DFT (r2SCAN) run on tetragonal ThSi2N4 [I-4] finished: volumetric mass density = 6.22 g/cc, cohesive energy = 6.35 eV/atom
r2SCAN+D4 run on AgIF2 [R-3m] finished: volumetric mass density = 5.32 g/cc, decomposition energy (negative if stable) = 206 meV per atom
DFT (r2SCAN) run on Mg2PtGa [P63/mmc] finished: volumetric mass density = 7.35 g/cc, decomposition energy (negative if stable) = -77 meV per atom, cohesive energy = 3.69 eV/atom, DOS(E_F) = 0.26 per eV per atom
rev-vdW-DF2 run on trigonal TlPb2S2F [P3m1] finished: volumetric mass density = 7.75 g/cc
DFT (r2SCAN) run on rhombohedral Li2SrMg2Si2 [R-3m] finished: volumetric mass density = 2.32 g/cc, decomposition energy (negative if stable) = -6 meV per atom, cohesive energy = 2.90 eV/atom, DOS(E_F) = 0.02 per eV per atom
r2SCAN+rVV10 run on PdPt2In3 [Cmmm] finished: volumetric mass density = 11.54 g/cc, decomposition energy (negative if stable) = 21 meV per atom, cohesive energy = 4.68 eV/atom, DOS(E_F) = 0.29 per eV per atom
DFT (PBEsol) run on tetragonal Ba2Y5Mg6 [I4/mmm] finished: volumetric mass density = 3.66 g/cc, DOS(E_F) = 1.24 per eV per atom
r2SCAN+rVV10 run on orthorhombic SbSeI [Pmn21] finished: volumetric mass density = 5.31 g/cc, decomposition energy (negative if stable) = 70 meV per atom, cohesive energy = 2.61 eV/atom; vs experiment: SbSeI (Pnma): density 5.8 g/cm³ (single crystal)
DFT (r2SCAN) run on orthorhombic ScSiH [Cmcm] finished: volumetric mass density = 3.29 g/cc, decomposition energy (negative if stable) = 22 meV per atom, DOS(E_F) = 0.17 per eV per atom
DFT (r2SCAN) run on Ca4HF7 [Pm] finished: volumetric mass density = 3.36 g/cc, cohesive energy = 5.16 eV/atom
DFT (r2SCAN) run on tetragonal HfZrSn [I4/mmm] finished: volumetric mass density = 9.53 g/cc, cohesive energy = 5.55 eV/atom
DFT (r2SCAN) run on orthorhombic Ru3Al2B2 [Cmmm], no spin finished: volumetric mass density = 7.31 g/cc, cohesive energy = 5.70 eV/atom, DOS(E_F) = 0.379 per eV per atom
DFT (r2SCAN) run on cubic Li2MgSn [Fm-3m] finished: volumetric mass density = 3.55 g/cc, decomposition energy (negative if stable) = 45 meV per atom, cohesive energy = 2.39 eV/atom, DOS(E_F) = 0.20 per eV per atom
DFT (r2SCAN) run on cubic Li2LuIr [F-43m] finished: volumetric mass density = 9.36 g/cc, cohesive energy = 4.01 eV/atom, DOS(E_F) = 0.268 per eV per atom
DFT (r2SCAN) run on TaCoGe [Pnma] finished: volumetric mass density = 12.56 g/cc, decomposition energy (negative if stable) = 111 meV per atom, cohesive energy = 5.88 eV/atom, DOS(E_F) = 0.22 per eV per atom
r2SCAN+rVV10 run on Li2GaAlO4 [Pc] finished: volumetric mass density = 3.53 g/cc, decomposition energy (negative if stable) = 14 meV per atom, cohesive energy = 5.30 eV/atom
r2SCAN+rVV10 run on orthorhombic KNaLuF5 [C2221] finished: volumetric mass density = 4.76 g/cc, cohesive energy = 5.12 eV/atom
DFT (r2SCAN) run on rhombohedral Sc4B3C [R-3m] finished: volumetric mass density = 3.39 g/cc, decomposition energy (negative if stable) = 30 meV per atom, cohesive energy = 5.98 eV/atom, DOS(E_F) = 0.55 per eV per atom
DFT (PBEsol) run on Mg2IrH2 [Cmcm] finished: volumetric mass density = 6.21 g/cc, DOS(E_F) = 0.14 per eV per atom
DFT (r2SCAN) run on LiOs2Be7Si2 [Cm] finished: volumetric mass density = 7.35 g/cc, decomposition energy (negative if stable) = 85 meV per atom, cohesive energy = 4.75 eV/atom, DOS(E_F) = 0.31 per eV per atom
r2SCAN+rVV10 run on orthorhombic K2BeSe2 [Ibam] finished: volumetric mass density = 3.11 g/cc, cohesive energy = 3.47 eV/atom
DFT (PBEsol) run on trigonal Cd3Si8C8 [P3m1] finished: volumetric mass density = 4.81 g/cc, DOS(E_F) = 0.05 per eV per atom
DFT (r2SCAN) run on orthorhombic AcGaGeO5 [Pbam] finished: volumetric mass density = 7.43 g/cc, decomposition energy (negative if stable) = 55 meV per atom, cohesive energy = 5.59 eV/atom
DFT (PBE) run on cubic Ti2TaRu [Fm-3m] finished: volumetric mass density = 9.87 g/cc, decomposition energy (negative if stable) = 177 meV per atom, cohesive energy = 6.56 eV/atom, DOS(E_F) = 1.39 per eV per atom